{"compound": "clean (100)-oriented TiN surface", "system": "reaction C5HF6O2* + H2 → Hhfac + H* at a full inhibitor layer of hexafluoroacetylacetone (enol) (bound by Hhfac → C5HO2F6* + ½ H2; 2.8 per nm²), 10 Pa gas pressure, 1.78 nm² cell", "method": "transition-state theory on rev-vdW-DF2//r²SCAN+rVV10", "remark": "r2SCAN+rVV10 missed its lab check on layers' densities and losses; a higher saddle may lie on the way; an unconfirmed saddle; an upper limit; its electronic state is in doubt; other bonds change too; the loss may only thin the layer", "log10 of the net rate per site in s⁻¹, ignoring competing reactions (150 °C)": -17.5, "log10 of the net rate per site in s⁻¹, ignoring competing reactions (250 °C)": -12.6, "log10 of the net rate per site in s⁻¹, ignoring competing reactions (350 °C)": -9.9, "log10 of the net rate per site in s⁻¹, ignoring competing reactions (450 °C)": -8.1}
{"compound": "amorphous HfO₂ with 6.7×10¹⁴ OH/cm²", "system": "reaction O-H* + GaMe3 → O-GaMe2* + CH4 (GaMe3 = trimethylgallium) at a full inhibitor layer of (dimethylamino)trimethylsilane (bound by SiMe3(NMe2) + H* → SiC3H9* + C2H7N; 2.5 per nm²), 10 Pa gas pressure, 1.19 nm² cell", "method": "transition-state theory on ωB97M-V//r²SCAN+rVV10", "remark": "not checked against measurements; one patch of a glass that a learned potential made; with estimated vibrations", "log10 of the net rate per site in s⁻¹, ignoring competing reactions (150 °C)": -1.9, "log10 of the net rate per site in s⁻¹, ignoring competing reactions (250 °C)": -2.2, "log10 of the net rate per site in s⁻¹, ignoring competing reactions (350 °C)": -2.4}
{"compound": "pristine Cu(111)", "system": "reaction [C4H10O3P]* + Ru(tmm)(CO)3 → [C4H10O3P]Ru(tmm)(CO)2* + CO (Ru(tmm)(CO)3 = tricarbonyl(trimethylenemethane)ruthenium) at a full inhibitor layer of butylphosphonic acid (bound by BuPO3H2 → PC4H10O3* + ½ H2; 5.4 per nm²), 10 Pa gas pressure, 1.48 nm² cell", "method": "transition-state theory on optB88-vdW//r²SCAN+rVV10", "remark": "not checked against measurements; from a constrained structure, not a true saddle; the final products' energy is unknown; with estimated vibrations", "log10 of the net rate per site in s⁻¹, ignoring competing reactions (150 °C)": -61.1, "log10 of the net rate per site in s⁻¹, ignoring competing reactions (250 °C)": -49.7, "log10 of the net rate per site in s⁻¹, ignoring competing reactions (350 °C)": -41.8}
{"compound": "pristine W(110)", "system": "reaction MoCp2H2 → C10H11Mo* + H* (by C-H scission; MoCp2H2 = bis(cyclopentadienyl)dihydridomolybdenum) at a full inhibitor layer of aniline (bound by aniline → C6H6N* + ½ H2; 2.7 per nm²), 10 Pa gas pressure, 1.48 nm² cell", "method": "transition-state theory on r²SCAN+rVV10", "remark": "not checked against measurements; an unconfirmed saddle; assumes that the H is carried off; the inhibitors move aside, over an unknown barrier; with estimated vibrations", "log10 of the net rate per site in s⁻¹, ignoring competing reactions (150 °C)": -4.3, "log10 of the net rate per site in s⁻¹, ignoring competing reactions (250 °C)": -3.6, "log10 of the net rate per site in s⁻¹, ignoring competing reactions (350 °C)": -3.2}
{"compound": "amorphous SiO₂ with 4.1×10¹⁴ OH/cm²", "system": "reaction O-H* + MoO2Cl2 → O-MoO2Cl* + HCl at a full inhibitor layer of octylphosphonic acid (bound by OctPO3H2 + OH* → PC8H18O3* + H2O; 4.1 per nm²), less one molecule per cell,, 10 Pa gas pressure, 1.45 nm² cell", "method": "transition-state theory on optB88-vdW//r²SCAN+rVV10", "remark": "not checked against measurements; from a constrained structure, not a true saddle; one patch of a glass that a learned potential made; the reference layer relaxed to a lower form; the separated products may be too high; the slab has a lower form; the top may be a constrained point on the way into the layer; with estimated vibrations", "log10 of the net rate per site in s⁻¹, ignoring competing reactions (250 °C)": 1.6, "log10 of the net rate per site in s⁻¹, ignoring competing reactions (400 °C)": 1.1, "log10 of the net rate per site in s⁻¹, ignoring competing reactions (550 °C)": 0.8}
{"compound": "Si(100)-(2×1), with one NH2 and one H on each dimer, and every NH2 on the same side of the row", "system": "reaction Mo(CO)6 → Mo(CO)5* + CO, 1.18 nm² cell, gas at 10 Pa", "method": "transition-state theory on HSE06-D3(BJ)//r²SCAN+rVV10", "remark": "r2SCAN+rVV10 missed its lab check on sticking probabilities", "log10 of the net rate per site in s⁻¹, ignoring competing reactions (150 °C)": -10.6, "log10 of the net rate per site in s⁻¹, ignoring competing reactions (250 °C)": -8.6, "log10 of the net rate per site in s⁻¹, ignoring competing reactions (350 °C)": -7.2, "log10 of the net rate per site in s⁻¹, ignoring competing reactions (450 °C)": -6.2}
{"compound": "molybdenum (110) surface with an ordered (2×1) oxygen adlayer in three-fold hollows at half-monolayer coverage", "system": "reaction Hf(NMe2)4 → C8H23HfN4* + H* (by C-H scission, on the surface's metal atoms; Hf(NMe2)4 = tetrakis(dimethylamido)hafnium) at a full inhibitor layer of aniline (bound by aniline → C6H6N* + ½ H2; 3.9 per nm²), less one molecule per cell,, 10 Pa gas pressure, 1.82 nm² cell", "method": "transition-state theory on r²SCAN+rVV10", "remark": "not checked against measurements; assumes that the H is carried off; with estimated vibrations", "log10 of the net rate per site in s⁻¹, ignoring competing reactions (150 °C)": -3.8, "log10 of the net rate per site in s⁻¹, ignoring competing reactions (250 °C)": -4.5, "log10 of the net rate per site in s⁻¹, ignoring competing reactions (350 °C)": -5.0}
{"compound": "bare Ru(0001)", "system": "reaction Ru(tmm)(CO)3 → Ru(tmm)(CO)2* + CO* (Ru(tmm)(CO)3 = tricarbonyl(trimethylenemethane)ruthenium) at a full inhibitor layer of 1-hexene (bound by BuCHCH2 → C6H11* + ½ H2; 4.4 per nm²), less one molecule per cell,, 1.57 nm² cell, gas at 10 Pa", "method": "transition-state theory on rev-vdW-DF2//r²SCAN+rVV10", "remark": "not checked against measurements; from a constrained structure, not a true saddle; other bonds change too; the inhibitors move aside, over an unknown barrier; the top may be a constrained point on the way into the layer; the top may be too high; with estimated vibrations", "log10 of the net rate per site in s⁻¹, ignoring competing reactions (150 °C)": -13.7, "log10 of the net rate per site in s⁻¹, ignoring competing reactions (250 °C)": -11.3, "log10 of the net rate per site in s⁻¹, ignoring competing reactions (350 °C)": -9.6}
{"compound": "pristine Pt(111)", "system": "reaction Ru(tmm)(CO)3 → Ru(tmm)(CO)2* + CO* (Ru(tmm)(CO)3 = tricarbonyl(trimethylenemethane)ruthenium) at a full inhibitor layer of pyridine (bound by pyridine → C5H4N* + ½ H2; 4.2 per nm²), less one molecule per cell,, 10 Pa gas pressure, 1.67 nm² cell", "method": "transition-state theory on optB88-vdW//r²SCAN+rVV10", "remark": "not checked against measurements; from a constrained structure, not a true saddle; the inhibitors move aside, over an unknown barrier; the product can fall back, so it assumes a further step that takes 1 s; the top may be a constrained point on the way into the layer; with estimated vibrations", "log10 of the net rate per site in s⁻¹, ignoring competing reactions (150 °C)": -4.2, "log10 of the net rate per site in s⁻¹, ignoring competing reactions (250 °C)": -6.0, "log10 of the net rate per site in s⁻¹, ignoring competing reactions (350 °C)": -7.2}
{"compound": "pristine Rh(111)", "system": "reaction HfCl4 → HfCl4* (between the inhibitors) at a full inhibitor layer of (dimethylamino)trimethylsilane (bound by SiMe3(NMe2) → SiC5H14N* + ½ H2; 2.0 per nm²), 10 Pa gas pressure, 0.99 nm² cell", "method": "transition-state theory on rev-vdW-DF2//r²SCAN+rVV10", "remark": "not checked against measurements; from a constrained structure, not a true saddle; its electronic state is in doubt; r2SCAN+rVV10's magnetism here may be an artefact; the inhibitors move aside, over an unknown barrier; the top may be a constrained point on the way into the layer; with estimated vibrations", "log10 of the net rate per site in s⁻¹, ignoring competing reactions (150 °C)": -2.2, "log10 of the net rate per site in s⁻¹, ignoring competing reactions (250 °C)": -1.8, "log10 of the net rate per site in s⁻¹, ignoring competing reactions (350 °C)": -1.9}
{"compound": "AlN(0001) with its topmost Al atoms 75% NH₂-capped and 25% NH₃-capped, following MoOCl₄ chemisorption via N-H* + MoOCl₄ → N-MoOCl₃* + HCl", "system": "reaction MoOCl3* + H2 → MoHOCl2* + HCl, 10 Pa gas pressure, 1.00 nm² cell", "method": "transition-state theory on ωB97M-V//r²SCAN+rVV10", "remark": "not checked against measurements; the polar slab has an unscreened field; the precursor's own reaction is doubtful", "log10 of the net rate per site in s⁻¹, ignoring competing reactions (150 °C)": -10.1, "log10 of the net rate per site in s⁻¹, ignoring competing reactions (250 °C)": -7.6, "log10 of the net rate per site in s⁻¹, ignoring competing reactions (350 °C)": -5.9, "log10 of the net rate per site in s⁻¹, ignoring competing reactions (450 °C)": -4.6}
{"compound": "beta-Si₃N₄ (0001) with 6.0 OH and 6.0 NH groups per nm²", "system": "reaction O-H* + Si(nPr)(OMe)3 → O-Si(nPr)(OMe)2* + MeOH (Si(nPr)(OMe)3 = trimethoxy(propyl)silane), 10 Pa gas pressure, 1.50 nm² cell", "method": "transition-state theory on ωB97M-V//r²SCAN+rVV10", "remark": "r2SCAN+rVV10 missed its lab check on sticking probabilities; a lower path may exist; the slab has a lower form", "log10 of the net rate per site in s⁻¹, ignoring competing reactions (150 °C)": -5.4, "log10 of the net rate per site in s⁻¹, ignoring competing reactions (250 °C)": -5.1, "log10 of the net rate per site in s⁻¹, ignoring competing reactions (350 °C)": -4.9, "log10 of the net rate per site in s⁻¹, ignoring competing reactions (450 °C)": -4.7}